Calculated properties

harmonic transition-state theory on optB88-vdW//rev-vdW-DF2 predicts that the reaction SiN(C(CH3)(NCH3))(CH3)* → Me-amd* + Si* on Si-terminated MnP-type RhSi(011) (axes b < a < c) (Me-amd: N,N'-dimethylacetamidinate) (remark: the same calculation in rev-vdW-DF2 missed its lab check on barriers) has a log₁₀ of the forward rate constant k_f (s⁻¹) at 200 °C of 3.7, a log₁₀ of the forward rate constant k_f (s⁻¹) at 300 °C of 5.2, a log₁₀ of the forward rate constant k_f (s⁻¹) at 400 °C of 6.2 and a log10 of the reverse rate coefficient in s⁻¹ per surface site at 300 °C, for unit coverages of the reacting species of 6.0. HSE06 + Boltzmann transport with a constant mean free path predicts that SrNiGe (Pnma) (r2SCAN structure, axes b < a < c) (remark: the same calculation in r2SCAN missed its lab check; so anisotropic that a polycrystal's value can lie far from the mean) has an ordinary low-field Hall coefficient R_H for B ∥ a at 295 K (negative for electrons) of -5.64 ×10⁻¹⁰ m³/C, an initial slope dρ_H/dB of the ordinary Hall resistivity for B ∥ b at 295 K (negative if electron-like) of 10.1 ×10⁻¹⁰ m³/C, an ordinary Hall resistivity per unit field ρ_H/B at 295 K for weak B along c (negative for electron-like conduction) of -3.99 ×10⁻¹⁰ m³/C and an ordinary ⟨R_H⟩ (295 K, B → 0, orientation average) of 0.169 ×10⁻¹⁰ m³/C. r²SCAN+rVV10 gives the etch step (*NH)2(*O)Si(OH) + H2O(g) → (*NH)(*O)Si(OH)2 + *NH2 (H2O breaking the Si-N back bond) on a-Si2N2O with coverages of 1.7 nm⁻² for NH2, 3.4 nm⁻² for OH and 3.4 nm⁻² for NH (cleavage of the 1.73 Å bond of the Si initially coordinated by O at 1.62 and 1.66 Å and N at 1.70 and 1.73 Å, cell area 1.18 nm²) (remark: one patch of a glass that a learned potential made; one site of one small amorphous model; the surface is metastable, as it has a lower form) a slab HOMO energy vs. vacuum before the reaction step of -5.58 eV and an E_LUMO − E_vac of the slab before reaction of -1.15 eV. RPBE predicts that a 6-atom Ti cluster on bare θ-TaN(0001), ending in Ta (lowest form found, unreacted with the surface) (remark: the same calculation in r2SCAN+rVV10 missed its lab check; a larger cell may hold a lower, longer shape) has an E_b/n relative to isolated adatoms (positive = attractive) of -0.01 eV, a detachment energy of one atom to an isolated adatom of -0.25 eV, an energy per atom relative to the bulk metal of -0.04 eV, a binding energy per atom relative to free atoms (positive = bound) of 4.85 eV, an energy required to break up into separate 4- and 2-atom clusters on the surface of 0.03 eV and an energy required to break up into separate 3- and 3-atom clusters on the surface of -0.55 eV. r²SCAN-D4/SMD//B3LYP-D4 gives the wet-etch step in which OH⁻(aq) breaks the Si-Si bond of SiH2(OH)-Si(SiH3)(GeH3)2 (cluster model of SiGe) (3 more waters included explicitly, 1 mol dm⁻³ etchant, proceeds directly with no adduct) (remark: this method missed its lab check) a Δ‡G at 25 °C (greatest increase from the reactants or any preceding local minimum) of 67.6 kJ mol⁻¹ and a log10 k (Eyring, per bond, k in s⁻¹, 25 °C, 1 M etchant) of 0.9. optB88-vdW//rev-vdW-DF2 gives CHCHCO* dissociation to CCHCO* + H* at the (0001) surface of ruthenium (remark: the same calculation in rev-vdW-DF2 missed its lab check) an intrinsic activation energy of the surface step, from the adsorbed reactant of 0.42 eV. r²SCAN+rVV10 predicts that anatase TiO2 with 1 Zn for Ti and 1 O vacancy in 16 formula units (lowest arrangement found, stress-free, space group Pm) (remark: not checked against measurements) has an effective coordination number of Zn of 4.6, a greatest distance of any Zn atom from its ideal site of 0.25 angstrom and a greatest distance of any O atom from its ideal site of 0.75 angstrom. LAK on r²SCAN geometries predicts that an O atom (bonded to 1 In and 2 Ga; 3.42 Å from the defect) at interstitial H (charge -1; as a hydroxyl; nearest metals Zn at 2.6 Å, Zn at 2.7 Å, Zn at 2.8 Å, In at 2.9 Å and In at 3.3 Å) in a-InGaZnO4 (cooling rate 270 K/ps) (remark: such values missed their lab check; a learned potential made the glass; metals trap two of the electrons, and in HSE06 such forms are almost never as stable as charge +1; includes a lasting rearrangement of the glass) has a C_Q(¹⁷O) of 5.21 MHz. PBEsol on rescaled r²SCAN geometries predicts that a free-standing [0001] nanowire (d = 1.18 nm) of MoP (P-6m2, hexagonal) (longitudinal transport at 300 K, one 24-atom Mo12P12 unit per period) (remark: not checked against measurements) has a ballistic-limit conductance (chemical potential shift Δμ = -0.2 eV) of 13.3 G₀, a ballistic-limit conductance (chemical potential shift Δμ = -0.1 eV) of 10.1 G₀, a ballistic-limit conductance (chemical potential shift Δμ = +0.1 eV) of 9.81 G₀ and a ballistic-limit conductance (chemical potential shift Δμ = +0.2 eV) of 11.5 G₀. B3LYP-D4/C-PCM with no outer waters gives aqueous-phase [Mn(SO4)(H2O)5] (octahedral, sextet, ligand bound by 1 sulfuryl O; ligand, in any protonation state: sulfate) a harmonic frequency of the highest-energy normal mode of 3833 cm-1. ωB97M-V with measured sublimation enthalpies and rev-vdW-DF2's formation energy of the solid predicts that the reaction Nb(CH3)3Cl2(g) + 37/4 SiH2Cl2(g) → NbSi2(s) + 17/4 SiCl4(g) + 3 SiH3CH3(g) + 3 H2(g) + 7/2 HCl(g) (remark: this method missed its lab check) has a ΔH_r at 298 K of -2.22 eV. rev-vdW-DF2 gives adsorbed SiI2OC(CH3)(CHC(CH3)(O)) on IrSi(011) (Si termination, lattice parameters b < a < c) (remark: this method missed its lab check) a formation energy, gas references CH4, H2O, SiH4, HI and H2 of -0.01 eV.